Computed values

* InAg2, thin film exposing the (101) face, about 8 Å thick ({610} on the underlying cubic axes), with Sn for the outermost In: HISS work function 4.47 eV
* RuAg2Br6, Va_{Ag}^{0} center in a sheet, 36-atom cell: WC work function 6.04 eV